Simulation summary

Calculations on SrPt3As (P4mm) with r²SCAN (remark: metallic, and in good metals electrons carry most of the heat) yield a K/G of 2.94, a P-wave velocity VP of 3.85 km s⁻¹, a transverse speed of sound of 1.86 km s⁻¹, an average sound speed v_avg of 2.09 km s⁻¹, a Debye temp. of 232 K and a minimum phonon thermal conductivity of 0.59 W m⁻¹ K⁻¹. Calculations on SrIr2SiAs (I4mm) with r²SCAN (remark: metallic, and in good metals electrons carry most of the heat) yield a K/G of 1.32, a P-wave velocity VP of 4.27 km s⁻¹, a transverse speed of sound of 2.62 km s⁻¹, an average sound speed v_avg of 2.89 km s⁻¹, a Debye temp. of 326 K and a minimum phonon thermal conductivity of 0.76 W m⁻¹ K⁻¹.